First-principles data

Compound & Space group & System & Theory & Result \\
\hline
LaNiGaGe(131) surface & Cmcm & - & PET-MAD & transition-state energy for splitting H2 by a learned potential, which relaxed the structures -0.51 eV; adsorption energy of whole H2 by a learned potential, which relaxed the structures -0.58 eV; energy of H2's fragments side by side by a learned potential, which relaxed the structures -1.12 eV \\
LaCu2Sn2(112) surface & P4/nmm & - & PET-MAD & transition-state energy for splitting H2 by a learned potential, which relaxed the structures 0.07 eV; adsorption energy of whole H2 by a learned potential, which relaxed the structures -0.11 eV; energy of H2's fragments side by side by a learned potential, which relaxed the structures -0.52 eV \\
ZrPdAu(110) surface & I4mm & - & PET-MAD & transition-state energy for splitting H2 by a learned potential, which relaxed the structures 0.07 eV; adsorption energy of whole H2 by a learned potential, which relaxed the structures -0.39 eV; energy of H2's fragments side by side by a learned potential, which relaxed the structures -0.13 eV \\
PtGaAl & R-3m & (0001) surface & PET-MAD & transition-state energy for splitting H2 by a learned potential, which relaxed the structures 0.81 eV; energy of H2's fragments side by side by a learned potential, which relaxed the structures 0.44 eV \\